* Cl3InK2 (Immm): HSE06 calculated band gap 3.94 eV
* NiPd2Te6 (C2/m): optB88-vdW calculated band gap 0.00 eV
* InSSbTe2 (Pm), 2D sheet, 2 monolayers: LDA (remark: doubtful: the gap is so narrow that the bands may be crossed or inverted) calculated band gap 0.07 eV
* Ag4La5 (C2/m), (010) surface plane, 4.0 Å thick film: HSE03 calculated band gap 0.00 eV
* AcCFN2 (P21/m), (010) surface plane, 10.3 Å thick film: HISS calculated band gap 4.63 eV
* CsCl-type SeTh, (110) surface plane, 5.1 Å thick film: r²SCAN calculated band gap 0.00 eV [experimental value: bulk SeTh (Fm-3m): band gap = 0 eV (a metal, no gap)]
* LaPS (Pnma): PBE0 calculated band gap 1.33 eV
* GaNi2V (P4/mmm): GAM calculated band gap 0.00 eV